DFT results

Formula	Space group	Case	Method	Result
Si3CGe2 (11-20) surface	P3m1, trigonal	thickness t = 7.3 Å	PET-MAD-S 1.6 (machine-learned potential)	surface energy γ 0.80 J m-2
Cd3SeS2 (100) surface	Imm2, orthorhombic	thickness t = 10.4 Å	optB86b-vdW	ionization potential (IP) 5.97 eV
TiTaSi4	F222	(110) surface, 4.1 Å film	SevenNet-l3i5 (machine-learned potential)	surface energy γ 1.58 J m-2
wolframite-type ScTaO4 (010) surface	-	thickness t = 17.0 Å	WC	conduction band minimum below the vacuum level 2.79 eV